DFT results

Within HSE06, Ge5S2Se6Te2 [P3m1] is found to have a mean density of states in a window of roughly ±0.4 eV centred on E_F of 0.293 states/eV per atom.

Within r2SCAN, InZr2N [P6_3/mmc] (+2% biaxial strain in the (11-20) plane, other dimensions held) is found to have an avg. NN distance r_NN of 2.511 Å, a minimum distance from Zr to its nearest neighbors of 2.286 Å and a maximum first-shell Zr–neighbour separation r_max of 2.312 Å.

Within PET-OMat-S (machine-learned potential), Ru3V5 [Cmmm] is found to have a K_0 of 229 GPa.

ottemannite Sn2S3 [Pnma] (-0.5% biaxial strain in the (001) plane) was studied in HSE06, where its calculated lowest direct bandgap equals 1.351 eV.

Within r²SCAN+SOC, Zn3Mg3S4Te2 [P3m1] is found to have a cell volume per atom of 24 Å^3/atom.

Within SevenNet-l3i5 (machine-learned potential), InN [F-43m] (-4.5% biaxial strain in the (110) plane, other dimensions held) is found to have a softest optical mode frequency at q = 0 (negative if unstable) of 472.0 cm-1.

Within EAM (force field), Cu8PtNi [P4/m] (+0.8% biaxial strain in the (001) plane) (remark: without LO-TO splitting) is found to have a highest phonon wavenumber at q = 0 (without LO–TO splitting) of 285 cm-1.

Within r2SCAN, BiMgRb [P4/nmm] (-1.5% biaxial strain in the (110) plane) (remark: without LO-TO splitting) is found to have a highest phonon wavenumber at q = 0 (without LO–TO splitting) of 248 cm-1.